the gas-phase reaction InMe2(NHMe) → InHMe2 + HN=CH2
functional: ωB97M-V//PBE0-D3(BJ)
remark: not checked against measurements
activation enthalpy at 298 K (one step): 141.2 kJ/mol
Gibbs energy of activation at 298 K and 1 bar (one step): 146 kJ/mol
Gibbs energy of activation at 500 K and 1 bar (one step): 148 kJ/mol
Gibbs energy of activation at 700 K and 1 bar (one step): 151 kJ/mol

the gas-phase reaction SiH3OC(CF3)(CHC(CF3)(O)) → SiHOC(CF3)(CHC(CF3)(O)) + H2
functional: RPBE//ωB97M-V
remark: the same calculation in ωB97M-V missed its lab check on main-group barriers
activation enthalpy at 298 K (one step): 223.3 kJ/mol

gas-phase reaction In(OiPr)3 + H2O → In(OH)(OiPr)2 + iPrOH
functional: ωB97M(2)//PBE0-D3(BJ)
remark: not checked against measurements; the saddle lies below the separated products; the reactants first form a complex; the barrier from the reactants' complex may be much higher
activation enthalpy at 298 K (one step, from separated reactants): -48.0 kJ/mol

gas-phase abstraction Si(CH3)3(N(CH3)2) + CH3 → Si(CH2)(CH3)2(N(CH3)2) + CH4
functional: r²SCAN-D4//ωB97X-D3(BJ)
remark: the same calculation in ωB97M-V missed its lab check on activation energies
activation enthalpy at 298 K (from separated reactants, doublet path): 34.6 kJ/mol